DFT results

According to DFT-LDA, neutral gallium on the magnesium site in Ga$_6$MgZr in P4/mmm (32-atom cell) has a density of states within about 0.4 eV of the Fermi energy of 0.383 states/eV per atom.
According to GGA-PBEsol, beryllium incorporated on the aluminum sublattice in copper aluminate in I4$_1$/amd (1 in 8) has a density of states within about 0.4 eV of the Fermi energy of 0.464 states/eV per atom, a spin polarization P close to the Fermi level of -69.00 %, a total spin magnetic moment of the cell of 4.998 μ_B and a max. atomic spin moment m$_s$ of 0.709 μ_B.
At the r2SCAN+rVV10 level, W substituting for Mo (4-fold site) in MoRuCoSi3 in R3m (1 in 6) shows a density of states within about 0.4 eV of the Fermi energy of 0.328 states/eV per atom.
According to GGA-PBEsol, gallium incorporated on the boron sublattice in B$_6$HfV$_2$ in P-31m (1 in 18) has a density of states within about 0.4 eV of the Fermi energy of 0.423 states/eV per atom.
At the TM level, GeNbPt in Pnma shows a density of states within about 0.4 eV of the Fermi energy of 0.591 states/eV per atom.
According to optB86b-vdW, NbPd$_2$Pt$_5$ in I4/mmm has a density of states within about 0.4 eV of the Fermi energy of 0.883 states/eV per atom.
At the GAM level, Ag$_6$Au$_3$Cu in C2 (remark: doubtful: the k-mesh, or the interpolation on it, may be too coarse) shows a density of states within about 0.4 eV of the Fermi energy of 0.260 states/eV per atom.
At the GGA-PBEsol level, Ag$_2$CuPd$_6$V$_3$ in Cmmm shows a density of states within about 0.4 eV of the Fermi energy of 0.858 states/eV per atom and a formation energy referenced to the P4/mmm phases of VPd$_2$Ag and VPd$_2$Cu of 11.26 meV/atom.